Computed values

Calculations on gaseous GeMe3(NSi2H6) (name: (disilylamino)trimethylgermane) with r2SCAN-D4//ωB97X-D3(BJ) (remark: not checked against measurements) yield a vertical ionisation energy (VIE) of 8.50 eV and an ionization energy (adiabatic) of 8.16 eV.